Computed values

derived from HSE06, and from the study of self-trapping (r²SCAN+rVV10, with the carrier's self-interaction removed), with any spin-orbit correction predicts that tetragonal vanadyl arsenate (space group P4₂/mbc) has a theoretical bandgap with any SOC correction, minus the depth of the electron polaron level of 2.44 eV.

HSE06 gives orthorhombic Mg₃O₁₆RuS₄ (space group Cmcm) a theoretical fundamental gap including spin–orbit effects of 3.65 eV, a volumetric mass density of 3.44 g/cm3 and a formation energy with respect to competing phases of 28 meV/atom.

r²SCAN gives SrLaSc3RuSn2 (space group P4/mmm) a magnetic moment of 0.00 μB/atom.

r²SCAN gives Rb3LaIrO6 (space group P63/mmc) a maximum local magnetic moment of 1.12 μ_B, a μ0M of 0.00 T and a magnetic energy difference ΔE = E_other − EFM (lowest-energy other order) of -12 meV per magnetic atom.

HSE06 gives Cs8(NO2)(N3)7 (space group Pmm2) a theoretical energy gap of 4.33 eV.

r²SCAN gives a (001)-oriented monoclinic KLi₂O₁₂Si₄Ta surface (space group C2) an ionisation energy of 5.13 eV.

B3LYP predicts that triclinic AcBa₁₅LaO₄₈Sn₁₅ (space group P1) has a magnetic moment of 0.00 μB/atom.

r²SCAN predicts that rhombohedral sodium metaniobate (space group R3c) has a theoretical energy gap of 3.32 eV. In the lab, NaNbO3 (Pbcm) shows a band gap of 3.48 eV.